MoS2 (4 ML, layer sequence AbA BcB AbA BcB), sites labeled bottom to top, uppercase for anions and lowercase for cations by rev-vdW-DF2 (remark: not checked against measurements) => absolute VBM position (referenced to the vacuum above) -5.575 eV, CBM vs. vacuum (top surface) -4.584 eV
one F atom on free-standing monolayer 1H-MoS2 with O in place of one S of the upper face, at the transition state for permeation by r²SCAN+rVV10 => highest harmonic vibrational frequency of the guest (sheet fixed) 379 cm^-1, 2nd highest harmonic wavenumber of the guest with the sheet frozen 350 cm^-1, harmonic wavenumber of the guest with the sheet held still (3rd highest mode, negative if imaginary) -156 cm-1
clean Si(111)-2×2 with adatoms, band of the symmetric P-H stretch of PH2 bonded to Si (one mode per cell) at the reacting site after the step PH3(g) → PH2* + H* (at an adatom and the nearest rest atom (bare Si and bare Si)), simulation cell of 1.5 nm² by rev-vdW-DF2 (remark: the product may have lower forms) => harmonic frequency ω 2258 cm^-1
HfO2 with the monoclinic P21/c structure, Gd acceptors on 12.5% of the cation sublattice, O-site vacancies (3.12%) providing charge compensation, film constrained in plane to the (001) net of the polar phase, biaxially strained by 0%, own lowest-energy orientation, alloy modeled by one Hf28Gd4O62 SQS by DFT (r2SCAN) (remark: not checked against measurements) => pseudocubic short-axis length 5.077 angstrom, intermediate pseudo-cubic cell parameter 5.274 angstrom, max(a_pc, b_pc, c_pc) 5.324 angstrom
H in place of one Mo atom 5.0 Å below the Si-terminated tetragonal MoSi2(112) surface, H sits at the side of the vacancy, whose formation is included by BEEF-vdW on rescaled rev-vdW-DF2 geometries (remark: the same calculation in rev-vdW-DF2 missed its lab check on pure metals) => substitution energy (H taken from gaseous ½ H2, Mo returned to solid Mo) 4.24 eV
anatase (TiO2), Sn(Ti) center, lowest formation energy configuration for each q by hybrid DFT (HSE06) (remark: the supercell may bias an open shell's anisotropy; not checked against measurements) => lowest principal value of the elastic dipole tensor for q = +1, E_F = E_VBM (positive = expansive) 8.3 eV, P_2 (principal elastic dipole components ordered P_1 ≤ P_2 ≤ P_3, positive = expansive), q = +1, E_F = E_VBM 10.7 eV, largest elastic dipole eigenvalue at charge +1, Fermi energy at the valence-band maximum (positive if the lattice expands) 14.2 eV
gaseous 1-dimethylamino-2-propanol (Hdmap), C atom (bonded to H, O and 2 C), isolated, in vacuum by HSE06 ΔSCF on r²SCAN+rVV10 geometries => vacuum-referenced C 1s core-level binding energy calibrated against one experimental peak 291.92 eV, C 1s chemical shift referenced to the carbon atom bonded to 4 H in the free CH4 molecule 1.08 eV
aqueous cleavage of the Si-O bond of Si(OSiH3)2(SiH3)-OSiH3 (a cluster model of silicon's native oxide) by HF, with 3 extra explicit water molecules and 1 M etchant, via an associative route by ωB97M-V/SMD//B3LYP-D4 (remark: this method missed its lab check) => ΔG‡ component at 25 °C from the electronic energy in vacuum 41.2 kJ mol⁻¹, implicit-solvent correction to the activation free energy at 25 °C -48.0 kJ mol⁻¹, vibrational zero-point term in the activation Gibbs energy at T = 25 °C 4.0 kJ mol⁻¹, finite-temperature enthalpy correction to the Gibbs free energy barrier (without ZPVE) at 25 °C -3.4 kJ mol⁻¹, entropic barrier −TΔS‡ at 25 °C 64.1 kJ mol⁻¹
reaction RuCp2* + O* → Ru(cyclo[CCHCHCHCH])(Cp)* + OH* on Ru(0001) by RPBE//rev-vdW-DF2 (remark: this method puts whole depositions too far uphill) => reaction energy with each species adsorbed separately -1.06 eV
ferroelectric LiTaO3 (space group #161), Hf(Ta) center, using elemental reference phases for the atomic chemical potentials by rev-vdW-DF2 with HSE06 band edges (remark: not checked against measurements) => energy of defect formation with the Fermi level at the gap centre -0.30 eV, favoured charge state with the Fermi energy at the middle of the band gap -1 e
HfF4(100), reaction Hf* + CO(g) → Hf(CO)* at a top Hf atom (originally bonded to 6 F), 1.52 nm² cell by r²SCAN+rVV10 (remark: not checked against measurements) => ΔE_rxn for the ligand-uptake step -0.56 eV
rock salt AlN with Hf on 12.5% of the cation sites and compensating vacancies on 4.17% of the cation sites, stress-free, one quasi-random Al40Hf6N48 cell by DFT (PBEsol) (remark: the same calculation in r2SCAN+rVV10 missed its lab check) => energy relative to the wurtzite phase 121.6 meV per formula unit
a-SiO2 with an OH site density of 4.1 sites/nm², reaction O-[C6H15Si]* + MoCl5 → O-MoCl4* + [C6H15Si]Cl at a full inhibitor layer of butyl(dimethylamino)dimethylsilane (bound by SiMe2(nBu)(NMe2) + H* → SiC6H15* + C2H7N; 2.1 per nm²), A = 1.45 nm², P = 10 Pa by transition-state theory on r²SCAN+rVV10 (remark: not checked against measurements; an unconfirmed saddle; one patch of a glass that a learned potential made; the slab has a lower form; with estimated vibrations) => log10 of the forward prefactor in s⁻¹ at 400 °C, with the adsorbed state as the initial state 12.2, log k (base 10, k in s⁻¹) for the surface reaction from the adsorbed state at 400 °C -4.9
monoclinic HfO2 (space group #14), N(O)-H(i), charge -1, spin 1/2, on the O site with 3 Hf at a mean 2.08 Å, about C1 symmetry, nucleus: Hf with 7 O at 2.08 to 2.25 Å, 3.26 Å from the atom with the most spin by hybrid DFT (HSE06) (remark: hardly checked against measurements for such a metal; this charge is never the stable one; the orbital term is left out, and may be large; the isotropic part lacks core polarization) => ¹⁷⁷Hf A-tensor eigenvalue of smallest magnitude -10.0 MHz, ¹⁷⁷Hf HFC principal value A_ii (second largest in magnitude) -26.5 MHz, ¹⁷⁷Hf A-tensor eigenvalue of largest magnitude -28.2 MHz
Si3Ge (space group P-4m2) with 4.17% of the Si atoms replaced by N (1.5×10²¹ cm⁻³), ordered alloy, periodic array of neutral dopants, site beside 4 Si, at the undoped r2SCAN lattice, site symmetry m, no spin-orbit coupling by LAK on r²SCAN geometries (remark: not checked against measurements) => theoretical energy gap of the pure host crystal 0.929 eV
CH3C(CH3)O adsorbed on the Al-terminated (110) surface of γ-TiAl by optB88-vdW//rev-vdW-DF2 (remark: the same calculation in rev-vdW-DF2 missed its lab check on binding energies) => G_ads (harmonic), 10 Pa, 200 °C -0.27 eV, G_ads (harmonic), 10 Pa, 300 °C 0.02 eV, G_ads (harmonic), 10 Pa, 400 °C 0.31 eV
a free-standing (0001) film of 8 cation layers cut from α (corundum, R-3c) Al2O3, indexed on a 4.8 × 4.8 × 13.0 Å cell, in-plane lattice relaxed, with areas as cut, bare by one-shot HSE06 on r²SCAN+rVV10 orbitals and geometries (remark: not checked against measurements; the k-mesh can miss a band edge) => E_vac − E_VBM averaged over both surfaces 7.65 eV, average electron affinity (EA) of the top and bottom surfaces 1.23 eV, theoretical energy band gap (counting any surface states) 6.42 eV
Si40C44H60 model of a-SiC:H at 42 at% H, one H2 molecule, in the limiting constriction of one cell, whose centre lies 1.23 Å from the nearest atom of the undistorted network, shortest contact 1.76 Å for H···H by transition-state theory on r²SCAN+rVV10 (remark: not checked against measurements; the glass is a bond-switching model; uncertain by an order of magnitude or more; a real film may be far more permeable) => decadic logarithm of the gas permeability coefficient in mol·m⁻¹·s⁻¹·Pa⁻¹ for that cell at infinite dilution and 25 °C -20.3, decadic logarithm of the gas permeability coefficient in mol·m⁻¹·s⁻¹·Pa⁻¹ for that cell at infinite dilution and 200 °C -17.6, decadic logarithm of the gas permeability coefficient in mol·m⁻¹·s⁻¹·Pa⁻¹ for that cell at infinite dilution and 400 °C -16.2
monoclinic ZrO2 (space group #14), N(O) center, lowest formation energy configuration for each q by DFT (r2SCAN) (remark: the supercell may bias an open shell's anisotropy; not checked against measurements) => dΔE_f/dε for (001) in-plane biaxial strain (positive in tension), q = +4, ε_F = 0 at the VBM 11 meV/%, dE^f/dε under [100] uniaxial tension, charge state +4, E_F = E_V 8 meV/%
α-AlF3(01-12) with a single AlF3 ad-unit, ligand transfer F* + SiCl4 → Cl* + SiFCl3, which hands Cl to the added Al atom (originally bonded to 5 F), cell area 1.92 nm² by transition-state theory on RPBE//r²SCAN+rVV10 (remark: r2SCAN+rVV10 missed its lab check on barriers; a higher saddle may lie on the way; the barrier may be largely the molecule's release from another site; the products lie above the transition state) => common logarithm of the reaction frequency per free site in s⁻¹ at 150 °C, gas supplied at 1 Torr -20.5, common logarithm of the reaction frequency per free site in s⁻¹ at 250 °C, gas supplied at 1 Torr -16.3, common logarithm of the reaction frequency per free site in s⁻¹ at 350 °C, gas supplied at 1 Torr -13.4
ZrNiAl (space group #189), crystal structure from r2SCAN by DFT (PBEsol) => Fermi velocity averaged over the Fermi surface 3.57 ×10⁵ m/s
V_O containing one H in amorphous In_4Ga_1Zn_1O_x by hybrid DFT (HSE06) (remark: a learned potential made the glass; not checked against measurements; in r2SCAN it would probably ionise first at some sites) => σ_sites of the minimum single-hop barrier for H moving from a metal to a hydroxyl, q = +1 0.27 eV, standard deviation over sites of the lowest single-hop migration barrier for H moving between metal atoms, charge state +1 0.72 eV
gas-phase reaction MnCp(CO)2(thf) → MnCp(CO)(thf) + CO, thf: tetrahydrofuran by a collision-limit estimate on r²SCAN-D4//PBE0-D3(BJ) (remark: not checked against measurements; a ground state's spin is unsure) => log10 of the upper limit to the high-pressure-limit rate constant (s⁻¹) at 200 °C -3.7, log10 of the upper limit to the high-pressure-limit rate constant (s⁻¹) at 300 °C 0.6, log10 of the upper limit to the high-pressure-limit rate constant (s⁻¹) at 400 °C 3.6
β-Si3N4, Zn(Si) center, charge -1, spin 1/2, about Cs symmetry, nucleus: Si with 4 N at 1.73 to 1.74 Å, 3.34 Å from the atom with the most spin, mean of 2 alike by r²SCAN on HSE06 geometries => N↑ − N↓ in the atom's Voronoi cell 0.000 electrons